Relaxed structures from a DFT study of these cases:
- the H-O pair (interstitial H and interstitial O) in Nb (Im-3m); 108-site supercell
- interstitial H in Nb (Im-3m); 108-site supercell
- interstitial O in Nb (Im-3m); 108-site supercell

They can include metastable forms, forms that only their symmetry keeps from distorting, and reference structures, such as a clean host or a free molecule. Many lattices were held, and may come from another functional. Learned potentials proposed many of the starting structures, and made any amorphous part.

A supercell with O in place of Nb (107 Nb and 1 O atoms), relaxed in r2SCAN:
108
Lattice="9.9038 -9.9038 0 0 9.9038 -9.9038 9.9038 0 9.9038" pbc="T T T"
Nb 9.874 0 -9.874
Nb 6.603 3.272 -9.874
Nb 4.942 4.932 -8.263
Nb 1.631 8.243 -8.263
Nb 8.171 1.568 -8.171
Nb 9.874 -3.272 -6.603
O 6.603 0 -6.603
Nb 9.99 0 -6.603
Nb 3.331 3.272 -6.603
Nb 9.874 3.272 -6.603
Nb 6.603 3.387 -6.603
Nb 3.296 6.598 -6.603
Nb 8.171 -1.568 -5.035
Nb 5.035 1.568 -5.035
Nb 8.171 1.568 -5.035
Nb 4.956 8.258 -4.956
Nb 11.534 -1.661 -4.942
Nb 11.534 1.661 -4.942
Nb 4.942 4.932 -4.942
Nb 8.263 4.932 -4.942
Nb 1.651 4.952 -4.95
Nb 6.603 -3.272 -3.331
Nb 9.896 -3.293 -3.309
Nb 3.331 0 -3.331
Nb 9.874 0 -3.331
Nb 13.2 0 -3.296
Nb 0.002 3.303 -3.299
Nb 3.309 3.293 -3.309
Nb 6.603 3.272 -3.331
Nb 9.896 3.293 -3.309
Nb 3.299 6.601 -3.299
Nb 6.603 6.598 -3.296
Nb 6.603 0 -3.215
Nb 8.255 -4.952 -1.651
Nb 11.554 -4.952 -1.651
Nb 4.942 -1.661 -1.671
Nb 8.263 -1.661 -1.671
Nb 11.554 -1.653 -1.651
Nb 1.651 1.653 -1.651
Nb 4.942 1.661 -1.671
Nb 8.263 1.661 -1.671
Nb 11.554 1.653 -1.651
Nb 4.95 4.952 -1.651
Nb 8.255 4.952 -1.651
Nb 11.554 4.952 -1.651
Nb 14.846 -1.661 -1.631
Nb 14.846 1.661 -1.631
Nb 8.263 8.243 -1.631
Nb 16.506 0 -0.086
Nb 9.896 -6.611 0.008
Nb 6.603 -3.306 -0.005
Nb 9.906 -3.303 -0.002
Nb 13.213 -3.293 0.008
Nb 16.506 -3.272 0.03
Nb 3.296 0 -0.005
Nb 6.603 0 0.002
Nb 9.909 0 -0.005
Nb 13.235 0 0.03
Nb 3.299 3.303 -0.002
Nb 6.603 3.306 -0.005
Nb 9.906 3.303 -0.002
Nb 13.213 3.293 0.008
Nb 9.896 6.611 0.008
Nb 11.534 -8.243 1.641
Nb 8.263 -4.972 1.641
Nb 11.554 -4.952 1.649
Nb 14.846 -4.932 1.641
Nb 11.575 -1.661 1.641
Nb 11.575 1.661 1.641
Nb 8.263 4.972 1.641
Nb 11.554 4.952 1.649
Nb 4.956 -1.646 1.655
Nb 8.249 -1.646 1.655
Nb 14.938 -1.568 1.733
Nb 18.074 -1.568 1.733
Nb 4.956 1.646 1.655
Nb 8.249 1.646 1.655
Nb 14.938 1.568 1.733
Nb 13.2 -6.598 3.301
Nb 16.506 -3.387 3.301
Nb 6.603 -3.299 3.301
Nb 9.909 -3.306 3.301
Nb 13.235 -3.272 3.301
Nb 3.303 0 3.301
Nb 6.603 0 3.301
Nb 9.902 0 3.301
Nb 13.119 0 3.301
Nb 6.603 3.299 3.301
Nb 9.909 3.306 3.301
Nb 14.86 -8.258 4.947
Nb 8.249 -1.646 4.947
Nb 14.938 -1.568 4.869
Nb 8.249 1.646 4.947
Nb 11.554 -4.952 4.954
Nb 14.846 -4.932 4.962
Nb 18.167 -4.932 4.962
Nb 11.575 -1.661 4.962
Nb 11.575 1.661 4.962
Nb 13.203 -6.601 6.604
Nb 16.506 -6.598 6.607
Nb 9.906 -3.303 6.604
Nb 13.213 -3.293 6.595
Nb 6.603 0 6.601
Nb 9.909 0 6.607
Nb 18.167 -8.243 8.273
Nb 14.854 -4.952 8.253
Nb 11.554 -1.653 8.253
Nb 13.203 -3.303 9.902

A supercell with O in place of Nb (107 Nb and 1 O atoms), relaxed in r2SCAN:
108
Lattice="9.9038 -9.9038 0 0 9.9038 -9.9038 9.9038 0 9.9038" pbc="T T T"
Nb 4.92 5.033 -8.285
Nb 1.612 8.231 -8.258
Nb 8.134 1.63 -8.134
Nb 9.921 0.001 -6.603
Nb 13.174 0.021 -6.603
O 6.603 1.595 -6.603
Nb 3.323 3.325 -6.603
Nb 6.603 3.722 -6.603
Nb 3.278 6.644 -6.603
Nb 5.071 1.63 -5.071
Nb 8.134 1.63 -5.071
Nb 8.196 -1.619 -5.01
Nb 1.646 4.936 -4.953
Nb 11.516 -1.673 -4.947
Nb 11.505 1.641 -4.943
Nb 4.92 5.033 -4.92
Nb 8.285 5.033 -4.92
Nb 4.937 8.312 -4.937
Nb 9.897 -3.341 -3.308
Nb 13.197 -3.315 -3.294
Nb 6.603 0.001 -3.284
Nb 9.877 -0.045 -3.329
Nb 13.195 -0.02 -3.291
Nb 16.506 0.021 -3.27
Nb 3.305 3.271 -3.305
Nb 6.603 3.325 -3.323
Nb 9.9 3.271 -3.305
Nb 13.199 3.267 -3.295
Nb 6.603 6.644 -3.278
Nb 9.912 6.589 -3.294
Nb 8.252 -4.967 -1.655
Nb 11.554 -5.004 -1.651
Nb 4.947 -1.673 -1.689
Nb 8.258 -1.673 -1.689
Nb 11.554 -1.698 -1.651
Nb 1.651 1.596 -1.651
Nb 4.943 1.641 -1.7
Nb 8.262 1.641 -1.7
Nb 11.554 1.596 -1.651
Nb 11.554 4.9 -1.651
Nb 14.851 -1.673 -1.612
Nb 14.847 1.641 -1.601
Nb 4.953 4.936 -1.646
Nb 8.252 4.936 -1.646
Nb 8.258 8.231 -1.612
Nb 6.603 -6.579 0.022
Nb 9.9 -6.633 0.004
Nb 6.603 -3.259 -0.023
Nb 9.912 -3.315 -0.008
Nb 13.212 -3.341 0.007
Nb 16.506 -3.299 0.026
Nb 3.291 -0.02 -0.01
Nb 6.603 0.021 -0.031
Nb 9.914 -0.02 -0.01
Nb 13.232 -0.045 0.027
Nb 16.506 0.001 -0.017
Nb 19.78 -0.045 0.027
Nb 3.295 3.267 -0.007
Nb 6.603 3.288 -0.019
Nb 9.91 3.267 -0.007
Nb 13.209 3.271 0.004
Nb 9.897 6.563 0.007
Nb 13.197 6.589 -0.008
Nb 11.505 -8.263 1.642
Nb 14.847 -4.962 1.642
Nb 8.285 -4.871 1.619
Nb 11.593 -1.673 1.646
Nb 4.937 -1.592 1.636
Nb 8.268 -1.592 1.636
Nb 11.604 1.641 1.642
Nb 4.946 1.656 1.644
Nb 8.259 1.656 1.644
Nb 8.262 4.942 1.642
Nb 11.559 -4.967 1.652
Nb 14.913 -1.619 1.708
Nb 18.099 -1.619 1.708
Nb 11.55 4.936 1.652
Nb 14.974 1.63 1.769
Nb 9.882 -6.579 3.301
Nb 13.186 -6.616 3.301
Nb 16.506 -3.379 3.301
Nb 9.927 -3.259 3.301
Nb 13.231 -3.299 3.301
Nb 19.782 -3.299 3.301
Nb 6.603 -3.154 3.301
Nb 6.603 0.046 3.301
Nb 9.935 0.021 3.301
Nb 13.188 0.001 3.301
Nb 6.603 3.292 3.301
Nb 9.923 3.288 3.301
Nb 14.913 -1.619 4.894
Nb 14.849 -8.248 4.958
Nb 11.559 -4.967 4.951
Nb 14.847 -4.962 4.96
Nb 18.165 -4.962 4.96
Nb 11.593 -1.673 4.957
Nb 8.268 -1.592 4.966
Nb 11.604 1.641 4.96
Nb 8.259 1.656 4.958
Nb 16.506 -6.616 6.622
Nb 13.212 -3.341 6.596
Nb 16.506 -3.299 6.577
Nb 9.914 -0.02 6.613
Nb 13.232 -0.045 6.575
Nb 9.91 3.267 6.609
Nb 14.857 -4.967 8.249
Nb 18.165 -8.263 8.303
Nb 11.554 -1.698 8.253

A supercell with interstitial O (108 Nb and 1 O atoms), relaxed in r2SCAN:
109
Lattice="9.9038 -9.9038 0 0 9.9038 -9.9038 9.9038 0 9.9038" pbc="T T T"
Nb 6.603 3.316 -9.864
Nb 0.033 9.865 -9.849
Nb 8.259 1.651 -8.206
Nb 4.959 4.948 -8.237
Nb 1.65 8.264 -8.25
Nb 9.896 -3.285 -6.599
Nb 6.6 0.004 -6.577
Nb 9.912 0.003 -6.583
Nb 3.298 3.293 -6.586
Nb 6.6 3.297 -6.577
Nb 9.912 3.299 -6.583
Nb 3.302 6.599 -6.592
Nb 6.601 6.587 -6.606
Nb 4.919 8.198 -4.991
Nb 8.256 -1.625 -4.948
Nb 11.558 -1.634 -4.943
Nb 4.935 1.651 -4.944
Nb 8.267 1.651 -4.941
Nb 11.577 1.651 -4.946
Nb 4.944 4.932 -4.949
Nb 8.256 4.926 -4.948
Nb 1.647 4.966 -4.943
Nb 9.944 -6.533 -3.301
Nb 6.597 -3.254 -3.301
Nb 9.89 -3.275 -3.301
Nb 6.588 0.01 -3.301
Nb 9.921 0.008 -3.301
Nb 13.24 -0.009 -3.301
Nb 3.278 3.296 -3.301
Nb 6.588 3.291 -3.301
Nb 9.921 3.293 -3.301
Nb 3.295 6.593 -3.301
Nb 6.597 6.555 -3.301
Nb 9.89 6.576 -3.301
Nb 6.552 9.71 -3.301
Nb 11.551 -4.938 -1.659
Nb 4.944 -1.631 -1.653
Nb 8.256 -1.625 -1.655
Nb 11.558 -1.634 -1.659
Nb 4.935 1.651 -1.659
Nb 8.267 1.651 -1.661
Nb 11.577 1.651 -1.656
Nb 4.944 4.932 -1.653
Nb 8.256 4.926 -1.655
Nb 11.558 4.935 -1.659
Nb 8.253 -4.912 -1.636
Nb 14.823 -1.706 -1.612
Nb 1.616 1.651 -1.641
Nb 14.815 1.651 -1.581
Nb 8.253 8.214 -1.636
Nb 6.601 -3.286 0.003
Nb 9.896 -3.285 -0.004
Nb 13.206 -3.305 -0.011
Nb 3.298 0.009 -0.017
Nb 6.6 0.004 -0.025
Nb 9.912 0.003 -0.02
Nb 13.209 0.009 0.014
Nb 16.507 -0.015 0.04
Nb 3.298 3.293 -0.017
Nb 6.6 3.297 -0.025
Nb 9.912 3.299 -0.02
Nb 13.209 3.293 0.014
Nb 6.601 6.587 0.003
Nb 9.896 6.586 -0.004
Nb 9.936 -6.564 0.055
Nb 14.863 -4.956 1.634
Nb 8.254 -1.654 1.635
Nb 4.959 -1.647 1.634
Nb 11.554 -1.64 1.647
Nb 4.966 1.651 1.624
Nb 8.259 1.651 1.603
Nb 11.561 1.651 1.641
Nb 11.554 4.941 1.647
Nb 8.254 4.955 1.635
Nb 11.561 -8.253 1.661
Nb 11.554 -4.963 1.654
Nb 8.254 -4.949 1.666
Nb 18.158 -1.654 1.666
Nb 14.863 -1.647 1.667
Nb 14.87 1.651 1.677
Nb 9.936 -0.039 3.246
Nb 9.936 3.34 3.246
Nb 13.209 -6.611 3.287
Nb 9.896 -3.317 3.305
Nb 13.206 -3.298 3.312
Nb 16.505 -3.286 3.298
Nb 3.305 0.009 3.287
Nb 6.603 -0.015 3.262
Nb 13.201 0.009 3.318
Nb 6.603 3.316 3.262
Nb 8.303 1.651 4.758
Nb 14.815 -8.253 4.882
Nb 14.823 -4.897 4.913
Nb 18.156 -4.912 4.937
Nb 8.253 -1.69 4.937
Nb 11.52 1.651 4.943
Nb 11.558 -4.969 4.96
Nb 11.551 -1.665 4.96
Nb 14.847 -1.631 4.955
O 17.332 -8.253 6.603
Nb 13.24 -6.593 6.603
Nb 16.456 -6.409 6.603
Nb 13.199 -3.291 6.603
Nb 9.944 -0.07 6.603
Nb 13.182 0.006 6.603
Nb 11.551 -1.665 8.245
Nb 14.823 -4.897 8.292
Nb 18.207 -8.253 8.447
Nb 13.206 -3.298 9.893

A supercell with interstitial O (108 Nb and 1 O atoms), relaxed in r2SCAN:
109
Lattice="9.9038 -9.9038 0 0 9.9038 -9.9038 9.9038 0 9.9038" pbc="T T T"
Nb 8.256 1.651 -8.297
Nb 4.956 4.948 -8.261
Nb 1.651 8.257 -8.253
Nb 9.903 -3.28 -6.601
Nb 6.603 0.028 -6.631
Nb 9.911 0.012 -6.61
Nb 6.603 3.274 -6.631
Nb 3.303 6.581 -6.601
Nb 6.603 6.558 -6.608
Nb 3.304 9.895 -6.6
Nb 8.268 -1.588 -4.967
Nb 4.943 1.651 -4.961
Nb 8.262 1.651 -4.961
Nb 11.598 1.651 -4.955
Nb 4.937 4.89 -4.967
Nb 8.268 4.89 -4.967
Nb 4.922 8.162 -4.982
Nb 11.563 -1.647 -4.947
Nb 1.643 4.948 -4.947
Nb 9.891 -6.574 -3.301
Nb 9.909 -3.257 -3.301
Nb 6.603 -3.167 -3.301
Nb 3.273 0.028 -3.301
Nb 6.603 0.024 -3.301
Nb 9.932 0.028 -3.301
Nb 13.218 -0.028 -3.301
Nb 3.273 3.274 -3.301
Nb 6.603 3.278 -3.301
Nb 9.932 3.274 -3.301
Nb 6.603 6.468 -3.301
Nb 3.296 6.558 -3.301
Nb 9.909 6.558 -3.301
Nb 6.603 9.503 -3.301
Nb 11.546 -4.955 -1.655
Nb 11.563 -1.647 -1.655
Nb 14.908 1.651 -1.702
Nb 11.563 4.948 -1.655
Nb 8.283 -4.86 -1.621
Nb 14.826 -1.742 -1.621
Nb 4.937 -1.588 -1.636
Nb 8.268 -1.588 -1.636
Nb 1.607 1.651 -1.647
Nb 4.943 1.651 -1.642
Nb 8.262 1.651 -1.642
Nb 11.598 1.651 -1.647
Nb 4.937 4.89 -1.636
Nb 8.268 4.89 -1.636
Nb 8.283 8.162 -1.621
Nb 6.603 -6.574 -0.012
Nb 9.902 -6.594 -0.002
Nb 13.197 -6.615 0.008
Nb 3.303 -3.28 -0.001
Nb 6.603 -3.257 0.005
Nb 9.903 -3.28 -0.001
Nb 13.206 -3.323 -0.001
Nb 3.294 0.012 0.008
Nb 6.603 0.028 0.028
Nb 9.911 0.012 0.008
Nb 13.207 -0.009 -0.002
Nb 16.506 -0.028 -0.012
Nb 6.603 3.274 0.028
Nb 9.911 3.289 0.008
Nb 13.207 3.31 -0.002
Nb 6.603 6.558 0.005
Nb 9.903 6.581 -0.001
Nb 9.902 9.895 -0.002
Nb 8.249 -4.955 1.643
Nb 14.86 -1.647 1.643
Nb 18.152 -1.647 1.643
Nb 14.852 1.651 1.607
Nb 11.554 -8.253 1.651
Nb 11.554 -4.956 1.651
Nb 14.86 -4.955 1.659
Nb 4.956 -1.647 1.659
Nb 8.249 -1.647 1.659
Nb 11.554 -1.647 1.651
Nb 4.949 1.651 1.694
Nb 8.256 1.651 1.694
Nb 11.554 1.651 1.651
Nb 8.249 4.948 1.659
Nb 11.554 4.948 1.651
Nb 9.911 -6.615 3.294
Nb 13.207 -6.594 3.304
Nb 16.506 -6.574 3.314
Nb 9.903 -3.323 3.303
Nb 13.206 -3.28 3.303
Nb 16.506 -3.257 3.296
Nb 6.603 -0.028 3.314
Nb 9.902 -0.009 3.304
Nb 13.197 0.012 3.294
Nb 9.902 3.31 3.304
Nb 13.197 3.289 3.294
Nb 14.826 -4.86 4.922
Nb 18.187 -4.86 4.922
Nb 8.283 -1.742 4.922
Nb 14.841 -1.588 4.937
Nb 11.511 1.651 4.949
Nb 14.908 -8.253 5.004
Nb 11.563 -4.955 4.956
Nb 11.546 -1.647 4.956
Nb 8.201 1.651 5.004
O 16.506 -8.253 6.603
Nb 13.218 -6.574 6.603
Nb 16.506 -6.202 6.603
Nb 13.2 -3.257 6.603
Nb 9.891 -0.028 6.603
Nb 18.105 -8.253 8.201
Nb 11.546 -1.647 8.249
Nb 14.826 -4.86 8.283

A supercell with interstitial H and interstitial O (1 H, 108 Nb and 1 O atoms), relaxed in r2SCAN:
110
Lattice="9.9038 -9.9038 0 0 9.9038 -9.9038 9.9038 0 9.9038" pbc="T T T"
Nb 8.262 1.663 -8.302
Nb 4.972 4.948 -8.271
Nb 1.638 8.276 -8.262
Nb 9.915 -3.279 -6.606
Nb 9.883 0.011 -6.617
Nb 13.173 0.009 -6.604
Nb 3.361 3.305 -6.614
Nb 6.641 3.292 -6.64
Nb 3.324 6.604 -6.607
Nb 8.246 -1.683 -4.959
Nb 11.535 -1.651 -4.951
Nb 5.014 1.623 -4.971
Nb 8.255 1.641 -4.964
Nb 11.493 1.641 -4.967
Nb 5.018 4.935 -4.973
Nb 8.261 4.943 -4.964
Nb 1.749 4.987 -4.984
Nb 4.918 8.208 -4.965
Nb 9.929 -3.302 -3.301
Nb 3.336 -0.01 -3.301
Nb 6.62 -0.036 -3.301
Nb 9.867 -0.02 -3.301
Nb 13.143 -0.024 -3.301
Nb 0.415 3.3 -3.301
Nb 3.437 3.282 -3.301
Nb 6.631 3.277 -3.301
Nb 9.888 3.297 -3.301
Nb 13.081 3.295 -3.301
Nb 3.33 6.581 -3.301
Nb 6.617 6.571 -3.301
Nb 9.87 6.622 -3.301
Nb 6.503 9.764 -3.301
Nb 8.264 -4.984 -1.698
Nb 4.946 -1.659 -1.653
Nb 11.535 -1.651 -1.651
Nb 11.653 -4.917 -1.619
Nb 8.246 -1.683 -1.644
Nb 14.821 -1.696 -1.638
Nb 1.74 1.622 -1.614
Nb 5.014 1.623 -1.632
Nb 8.255 1.641 -1.638
Nb 11.493 1.641 -1.635
Nb 14.75 1.608 -1.618
Nb 5.018 4.935 -1.629
Nb 8.261 4.943 -1.639
Nb 11.501 4.971 -1.64
Nb 8.237 8.264 -1.648
Nb 9.904 -9.88 -0.004
Nb 9.959 -6.573 -0.001
Nb 6.594 -3.295 0
Nb 9.915 -3.279 0.003
Nb 13.227 -3.3 0.004
Nb 3.317 0.007 -0.002
Nb 6.61 -0.004 0.012
Nb 9.883 0.011 0.014
Nb 13.173 0.009 0.002
Nb 16.489 -0.006 -0.011
Nb 3.361 3.305 0.011
Nb 6.641 3.292 0.038
Nb 9.89 3.318 0.025
Nb 13.172 3.305 0.001
Nb 6.616 6.595 0.011
Nb 9.891 6.623 0.001
Nb 13.188 6.611 -0.007
Nb 11.559 -8.227 1.645
Nb 8.268 -4.934 1.607
Nb 11.566 -4.935 1.65
Nb 4.953 -1.647 1.648
Nb 18.149 -1.636 1.644
Nb 14.866 1.656 1.632
Nb 14.876 -4.955 1.668
Nb 8.245 -1.636 1.658
Nb 11.542 -1.627 1.66
Nb 14.857 -1.647 1.653
Nb 4.962 1.656 1.669
Nb 8.262 1.663 1.7
Nb 11.559 1.677 1.656
Nb 8.268 4.97 1.695
Nb 11.566 4.969 1.651
Nb 9.89 -6.586 3.276
Nb 13.172 -6.599 3.3
Nb 16.496 -6.602 3.317
Nb 6.616 -3.309 3.29
Nb 9.891 -3.281 3.301
Nb 13.188 -3.293 3.308
Nb 16.498 -3.295 3.302
Nb 6.585 -0.006 3.313
Nb 9.904 0.024 3.305
Nb 13.221 0.007 3.303
Nb 16.514 -0.004 3.289
Nb 9.959 3.331 3.302
Nb 14.75 -8.296 4.919
Nb 11.501 -4.933 4.941
Nb 14.769 -4.918 4.925
Nb 8.237 -1.64 4.949
Nb 11.644 1.622 4.915
Nb 18.168 -4.984 4.999
Nb 14.849 -1.659 4.954
Nb 11.54 -1.637 4.962
Nb 8.27 1.695 4.973
H 17.026 -8.323 6.603
Nb 16.125 -6.577 6.603
O 18.192 -6.506 6.603
Nb 13.158 -3.297 6.603
Nb 16.474 -3.303 6.603
Nb 9.923 -0.001 6.603
Nb 18.174 -8.209 8.232
Nb 11.54 -1.637 8.244
Nb 14.769 -4.918 8.28
Nb 16.496 -6.602 9.888

A supercell with interstitial H and interstitial O (1 H, 108 Nb and 1 O atoms), relaxed in r2SCAN:
110
Lattice="9.9038 -9.9038 0 0 9.9038 -9.9038 9.9038 0 9.9038" pbc="T T T"
Nb 8.265 1.651 -8.289
Nb 4.962 4.945 -8.254
Nb 1.654 8.257 -8.261
Nb 9.904 -3.255 -6.605
Nb 6.6 0.015 -6.609
Nb 9.908 0.026 -6.629
Nb 3.307 3.31 -6.6
Nb 6.6 3.287 -6.609
Nb 3.304 6.624 -6.6
Nb 6.606 6.578 -6.602
Nb 8.235 -1.583 -4.968
Nb 11.563 -1.586 -4.966
Nb 4.908 1.651 -4.955
Nb 8.244 1.651 -4.96
Nb 11.558 1.651 -4.96
Nb 8.235 4.885 -4.968
Nb 1.678 5.047 -4.979
Nb 4.943 8.235 -4.955
Nb 4.94 4.941 -4.95
Nb 9.903 -6.203 -3.301
Nb 13.197 -3.263 -3.301
Nb 6.586 -3.238 -3.301
Nb 9.892 -3.165 -3.301
Nb 6.569 0.031 -3.301
Nb 9.899 0.026 -3.301
Nb 13.222 0.025 -3.301
Nb 3.285 3.327 -3.301
Nb 6.569 3.271 -3.301
Nb 9.899 3.275 -3.301
Nb 13.222 3.276 -3.301
Nb 6.586 6.539 -3.301
Nb 9.892 6.466 -3.301
Nb 6.565 9.796 -3.301
Nb 4.94 -1.64 -1.653
Nb 1.604 1.651 -1.699
Nb 4.94 4.941 -1.653
Nb 8.218 -4.853 -1.621
Nb 11.582 -4.857 -1.624
Nb 14.847 -1.669 -1.648
Nb 8.235 -1.583 -1.635
Nb 11.563 -1.586 -1.637
Nb 4.908 1.651 -1.648
Nb 8.244 1.651 -1.642
Nb 11.558 1.651 -1.642
Nb 14.878 1.651 -1.638
Nb 8.235 4.885 -1.635
Nb 11.563 4.887 -1.637
Nb 8.218 8.154 -1.621
Nb 6.612 -6.593 0.002
Nb 9.92 -6.568 0
Nb 6.606 -3.276 -0.001
Nb 9.904 -3.255 0.003
Nb 13.208 -3.28 -0.003
Nb 3.307 -0.009 -0.003
Nb 6.6 0.015 0.007
Nb 9.908 0.026 0.026
Nb 13.214 0.016 0.009
Nb 16.516 -0.009 0.002
Nb 3.307 3.31 -0.003
Nb 6.6 3.287 0.007
Nb 9.908 3.276 0.026
Nb 13.214 3.285 0.009
Nb 6.606 6.578 -0.001
Nb 9.904 6.556 0.003
Nb 13.208 6.581 -0.003
Nb 9.92 9.869 0
Nb 11.571 -8.253 1.611
Nb 8.262 -4.955 1.641
Nb 11.558 -4.956 1.642
Nb 18.166 -1.648 1.641
Nb 14.866 -4.959 1.651
Nb 4.962 -1.643 1.651
Nb 8.262 -1.648 1.66
Nb 11.558 -1.647 1.659
Nb 14.866 -1.643 1.65
Nb 4.964 1.651 1.651
Nb 8.265 1.651 1.686
Nb 11.571 1.651 1.69
Nb 14.868 1.651 1.651
Nb 8.262 4.949 1.66
Nb 11.558 4.948 1.659
Nb 9.908 -6.628 3.275
Nb 13.214 -6.618 3.292
Nb 9.904 -3.347 3.298
Nb 13.208 -3.322 3.304
Nb 16.51 -3.276 3.302
Nb 3.31 0.016 3.292
Nb 6.612 -0.009 3.299
Nb 9.92 -0.035 3.301
Nb 13.21 -0.009 3.304
Nb 6.612 3.31 3.299
Nb 9.92 3.336 3.301
Nb 14.878 -8.253 4.94
Nb 11.563 -5.016 4.938
Nb 14.847 -4.933 4.949
Nb 18.122 -4.853 4.922
Nb 8.218 -1.75 4.922
Nb 11.582 -1.746 4.925
Nb 8.332 1.651 4.948
Nb 14.844 -1.64 4.954
Nb 11.508 1.651 5
H 17.228 -8.253 6.603
Nb 16.469 -6.495 6.603
Nb 13.197 -3.34 6.603
Nb 9.903 -0.4 6.603
Nb 13.189 -0.026 6.603
O 9.915 1.651 6.603
Nb 18.236 -8.253 8.257
Nb 14.847 -4.933 8.256
Nb 11.582 -1.746 8.28

A supercell with interstitial H and interstitial O (1 H, 108 Nb and 1 O atoms), relaxed in r2SCAN:
110
Lattice="9.9038 -9.9038 0 0 9.9038 -9.9038 9.9038 0 9.9038" pbc="T T T"
Nb 3.31 6.593 -9.899
Nb 4.953 4.952 -8.252
Nb 8.26 1.645 -8.24
Nb 1.657 8.256 -8.244
Nb 9.865 -0.005 -6.6
Nb 13.181 0.003 -6.59
Nb 3.321 3.309 -6.612
Nb 6.59 3.31 -6.605
Nb 9.883 3.3 -6.593
Nb 3.291 6.605 -6.6
Nb 8.185 -1.666 -4.965
Nb 11.456 -1.683 -4.982
Nb 4.953 1.66 -4.961
Nb 8.19 1.661 -4.963
Nb 11.461 1.679 -4.977
Nb 4.946 4.997 -4.957
Nb 1.654 4.961 -4.946
Nb 8.241 4.958 -4.946
Nb 4.947 8.3 -4.903
Nb 9.848 -3.311 -3.301
Nb 13.168 -3.287 -3.301
Nb 3.329 0.002 -3.301
Nb 6.574 0.001 -3.301
Nb 9.765 -0.004 -3.301
Nb 12.799 -0.003 -3.301
O 14.84 -0.002 -3.301
Nb 0.064 3.321 -3.301
Nb 3.332 3.332 -3.301
Nb 6.568 3.327 -3.301
Nb 9.851 3.305 -3.301
Nb 13.167 3.294 -3.301
Nb 6.621 6.608 -3.301
Nb 8.246 -4.957 -1.65
Nb 11.557 -4.943 -1.656
Nb 14.85 -1.604 -1.699
Nb 14.851 1.599 -1.696
Nb 11.544 4.942 -1.657
Nb 8.241 4.958 -1.657
Nb 4.949 -1.655 -1.64
Nb 8.185 -1.666 -1.638
Nb 11.456 -1.683 -1.62
Nb 1.722 1.667 -1.633
Nb 4.953 1.66 -1.642
Nb 8.19 1.661 -1.64
Nb 11.461 1.679 -1.626
Nb 4.946 4.997 -1.646
Nb 8.341 8.22 -1.624
Nb 6.616 -6.603 0.008
Nb 9.943 -6.599 0.025
Nb 6.588 -3.309 0.008
Nb 9.876 -3.303 0
Nb 13.195 -3.299 -0.003
Nb 0.067 -0.011 0.027
Nb 3.337 0.002 0.029
Nb 6.579 -0.001 0.024
Nb 9.865 -0.005 -0.003
Nb 13.181 0.003 -0.013
Nb 16.545 -0.001 -0.004
Nb 3.321 3.309 0.009
Nb 6.59 3.31 0.002
Nb 9.883 3.3 -0.01
Nb 13.198 3.295 -0.005
Nb 6.608 6.606 -0.004
Nb 9.917 6.602 -0.005
Nb 14.856 -4.952 1.649
Nb 14.861 -1.652 1.607
Nb 11.561 -1.648 1.641
Nb 18.156 -1.649 1.645
Nb 8.26 1.645 1.638
Nb 11.573 1.645 1.631
Nb 14.869 1.655 1.606
Nb 11.558 4.949 1.648
Nb 8.246 4.951 1.645
Nb 11.573 -8.259 1.67
Nb 8.246 -4.953 1.657
Nb 11.558 -4.955 1.653
Nb 4.957 -1.652 1.695
Nb 8.252 -1.649 1.656
Nb 4.965 1.655 1.695
Nb 13.198 -6.609 3.306
Nb 6.608 -3.297 3.305
Nb 9.917 -3.302 3.306
Nb 13.213 -3.311 3.296
Nb 16.491 -3.309 3.293
Nb 19.78 -3.303 3.301
Nb 6.641 -0.001 3.306
Nb 9.971 -0.011 3.274
Nb 13.241 0.002 3.272
Nb 16.483 -0.001 3.277
Nb 6.616 3.3 3.294
Nb 9.943 3.305 3.276
Nb 8.387 1.673 4.848
Nb 14.834 -4.976 4.943
Nb 8.341 -1.683 4.925
Nb 11.616 -1.667 4.942
Nb 14.853 -1.655 4.942
Nb 11.625 1.667 4.934
Nb 14.851 -8.305 4.997
Nb 11.544 -4.962 4.958
Nb 18.15 -4.957 4.952
H 17.582 -8.122 6.603
Nb 16.489 -6.558 6.603
Nb 9.934 -3.306 6.603
Nb 13.216 -3.323 6.603
Nb 16.465 -3.322 6.603
Nb 6.978 -0.022 6.603
Nb 10.06 -0.011 6.603
Nb 14.834 -4.976 8.262
Nb 11.616 -1.667 8.263
Nb 18.291 -8.231 8.357
